DFT results

## Al8Cu2Co3 (space group Cmmm), (1 1 0) facet, 6.5 Å thin film
r2SCAN+rVV10 results
work function: 4.33 eV

## Pb2Si5Ge3O18 (space group Pm)
PBEsol results
remark: doubtful: the cell and its end members may not have kept one structure
energy of mixing from PbSi4O9 and PbGe4O9 in the P-6c2 structure: 14.63 meV/atom

## Sr4PSe2 (space group Cmcm)
r2SCAN+SOC results
density of states within about 0.4 eV of the Fermi level: 0.416 states/eV per atom

## Hf3SSeTe4 (space group P3m1), neutral Te vacancy (site 3 of 4), 36-atom cell, from the pure elements
OFR2 results
remark: doubtful: it includes the strain energy of another functional's geometry
formation energy: 3.35 eV

## Sr2TeH2 (space group C2/m)
LDA results
calculated band gap: 1.44 eV

## Ba2LuBiO6 (space group Fm-3m), neutral O vacancy, 30-atom cell, from the pure elements
LDA results
remark: doubtful: it includes the strain energy of another functional's geometry
formation energy: 2.70 eV

## ZnCd6Te7 (space group R3m), neutral oxygen interstitial, 42-atom supercell, elemental reference states
MACE-MPA-0+D3(BJ) (machine-learned potential) results
formation energy: -0.77 eV

## Sc7Hf2 (space group P-31m)
PET-OMAD-S (machine-learned potential) results
shear modulus (Hill average): 27.28 GPa
Young's modulus (Hill average): 70.83 GPa
elastic constant C11: 100.9 GPa
elastic constant C12: 40.48 GPa
elastic constant C13: 33.74 GPa
elastic constant C33: 108.5 GPa

## Cu2Ca3O5 (space group Immm), neutral missing copper atom, 50-atom supercell, elemental reference states
r2SCAN-L results
remark: doubtful: it includes the strain energy of another functional's geometry
formation energy: 1.17 eV

## Fe2CuAgO4 (space group P-6m2), cadmium on the silver site, substituted fraction x = 1/4
r²SCAN results
net spin moment of the cell: 39 μB
largest spin moment on one atom: 4.034 μB

## Mg4RhAu2Ag (space group R-3m), neutral Mg vacancy (next to 1 Ag, 4 Au, 6 Mg and 3 Rh), 32-atom cell, from the pure elements
r²SCAN results
formation energy: 1.32 eV

## Ga2GeSe (space group I-42d)
PET-OMAD-S (machine-learned potential) results
bulk modulus: 54 GPa